Calculated properties

compound; space group; case; method; remark; surface energy [J/m^2]
NaBiS2; R-3m; (11-20) surface, 8.1 Å film; revPBE+D3(BJ); doubtful: it includes the strain energy of another functional's geometry; 0.7
InGaAlSb₃(11-20) surface; P3m1; 6.6 Å film; SCAN; doubtful: it includes the strain energy of another functional's geometry; 0.6
LaPd2Sb2; P4/nmm; (100) surface, 4.7 Å film; PBE; -; 0.6
ordered In₀.₇₅Ga₀.₂₅Te(010) surface; P-1; 7.0 Å film; r2SCAN; doubtful: it includes the strain energy of another functional's geometry; 0.4
ZrPtSi₂(100) surface; Pmn2₁; 6.1 Å film; PBEsol; -; 1.4
hcp iridium(11-20) surface; -; 6.9 Å film; PBE; -; 2.8
K₂Sb₂HfS₆(10-10) surface; P-3; 17.6 Å film; PBE; doubtful: it includes the strain energy of another functional's geometry; 0.4
rock-salt lead telluride(001) surface; -; 19.3 Å film; PBE; doubtful: it includes the strain energy of another functional's geometry; 0.1